First-principles data

| crystal | symmetry | case | method | remark | result |
|---|---|---|---|---|---|
| ZnTiO3(010) surface | P-1 | 9.7 Å film | r2SCAN | - | electron affinity 3.65 eV |
| MgRuAs | Pnma | neutral V_Ru, 24-atom cell, from the pure elements | r²SCAN-L | doubtful: it includes the strain energy of another functional's geometry | energy of formation 0.53 eV |
| LiO(11-20) surface | P-6m2 | 4.7 Å film | r2SCAN | - | IP 3.96 eV |
| Co8InGaAl6 | Fmmm | - | PBEsol | - | D(E) averaged from about 0.4 eV below to about 0.4 eV above EF 0.561 states/eV per atom; mixing enthalpy with respect to Pmmm Co4GaAl3 and Pmmm Co4InAl3 8.566 meV/atom |
| ScNi2Ge3 | Fmmm | Pt_Ni (5-fold site), 1 in 8 | r2SCAN | - | D(E) averaged from about 0.4 eV below to about 0.4 eV above EF 0.483 states/eV per atom |
| Zr3TiRh4 | P4/mmm | Ta substituting for Zr (12-fold site), 1 in 12 | HSE06 | - | D(E) averaged from about 0.4 eV below to about 0.4 eV above EF 0.628 states/eV per atom |
| Ba6Mg5Ag | Cmmm | - | HISS | - | D(E) averaged from about 0.4 eV below to about 0.4 eV above EF 0.806 states/eV per atom |
| HfZr2MoC4 | R3m | (11-20) surface, 8.1 Å film | HSE06 | - | computed VBM–CBM gap 0.00 eV |
| Ca2Pd2Au3(001) surface | C2/m | 6.4 Å film | r2SCAN | - | specific surface energy 1.17 J m⁻² |
| SrGaBi(010) surface | Pnma | 9.7 Å film | rev-vdW-DF2 | - | IP 3.78 eV |
| tI32-BaGe3 | - | - | r2SCAN | - | volume per atom 24.5 A^3/atom |
| Ag2B2TeSe3 | P1 | - | LDA | - | me* 0.21 m0 |